1. GaMo6Sb in Pm-3: rev-vdW-DF2 density of states within about 0.2 eV of the Fermi energy 0.515 states/eV per atom
2. ZrNiCu in P-62m, +1.5% uniaxial strain along [1-100], other dimensions held: LDA density of states within about 0.2 eV of the Fermi energy 0.747 states/eV per atom
3. Sn2Fe2Ho in I4/mmm: r2SCAN density of states within about 0.2 eV of the Fermi energy 0.887 states/eV per atom, spin polarization near the Fermi level -62.40 %, maximum local spin moment 3.858 μ_B
4. RuW in P4/mmm: r2SCAN density of states within about 0.2 eV of the Fermi energy 0.936 states/eV per atom, average Fermi velocity 6.181 10⁵ m/s
5. CuO (cupric oxide) in P42/mmc, (001) plane strained biaxially by +1.5%: vdW-DF-cx density of states within about 0.2 eV of the Fermi energy 0.531 states/eV per atom, average Fermi velocity 3.113 10⁵ m/s, E_strained − E_unstrained 2.478 meV per atom, average of the two in-plane principal stresses (tension taken as positive) 2.677 GPa
6. CrRuHfN3 in I4mm: LDA density of states within about 0.2 eV of the Fermi energy 0.521 states/eV per atom, spin polarization near the Fermi level 55.90 %, maximum local spin moment 2.525 μ_B
7. NiPt3GeSi3 in Pm: RPBE density of states within about 0.2 eV of the Fermi energy 0.295 states/eV per atom
8. ThSbTe in P4/nmm, +0.5% biaxial strain in the (001) plane: r2SCAN density of states within about 0.2 eV of the Fermi energy 0.395 states/eV per atom, E_strained − E_unstrained 0.464 meV per atom, average of the two in-plane principal stresses (tension taken as positive) 0.561 GPa